Simulation summary

non-crystalline InGaZnO4 formed by cooling at 270 kelvin per picosecond, O atom (bonded to 4 In at 2.07 to 2.41 Å), pristine structure from quench run 7
functional: LAK on r2SCAN geometries
remark: such values missed their lab check; a learned potential made the glass
¹⁷O NMR quadrupolar coupling parameter C_Q: -2.81 MHz